NbRuSi2 (P4/nmm) | PBEsol+DMFT | max. long-lived d moment (PM state): 0.112 μ_B | maximum short-time (τ = 0) d-shell moment: 1.720 μ_B | ratio of the quasiparticle effective mass to the band mass: 1.122
NiGe2 (Pnnm) | PBEsol+DMFT | max. long-lived d moment (PM state): 0.036 μ_B | maximum short-time (τ = 0) d-shell moment: 0.995 μ_B | ratio of the quasiparticle effective mass to the band mass: 1.097
tetragonal WCuIrRh (#119) | PBEsol+DMFT | max. long-lived d moment (PM state): 0.000 μ_B | maximum short-time (τ = 0) d-shell moment: 1.233 μ_B | ratio of the quasiparticle effective mass to the band mass: 1.032
trigonal MoVS₂Se₂ (#156), P = 1 GPa | PBEsol+DMFT | max. long-lived d moment (PM state): 0.521 μ_B | maximum short-time (τ = 0) d-shell moment: 1.842 μ_B | ratio of the quasiparticle effective mass to the band mass: 1.480
cubic NaCaCoH₆ (#216) | PBEsol+DMFT | max. long-lived d moment (PM state): 0.036 μ_B | maximum short-time (τ = 0) d-shell moment: 1.181 μ_B
RuPb2 (I4/mcm), at 6 GPa | PBEsol+DMFT | max. long-lived d moment (PM state): 0.175 μ_B | maximum short-time (τ = 0) d-shell moment: 1.481 μ_B | ratio of the quasiparticle effective mass to the band mass: 1.197
tetragonal NbCoGa₂ (#123), constrained to the VCoGa₂ lattice | PBEsol+DMFT | max. long-lived d moment (PM state): 0.235 μ_B | maximum short-time (τ = 0) d-shell moment: 1.699 μ_B | ratio of the quasiparticle effective mass to the band mass: 1.396
TaNbWMo (I4/mmm) | PBEsol+DMFT | max. long-lived d moment (PM state): 0.047 μ_B | maximum short-time (τ = 0) d-shell moment: 1.738 μ_B | ratio of the quasiparticle effective mass to the band mass: 1.045